According to r2SCAN+rVV10, tricarbonyl(2,3-dimethylbutadiene)ruthenium adsorbed on clean TiC(100) (lateral cell area: 1.21 nm²) has a shortest C_mol···C_surf contact of 1.41 angstrom, a closest O···Ti contact, O of the molecule to Ti of the surface of 2.11 angstrom, a closest C···Ti contact, C of the molecule to Ti of the surface of 2.31 angstrom, a largest C-O bond stretch on adsorption of 12 % and a Q_Bader(adsorbate) of -1.00 e.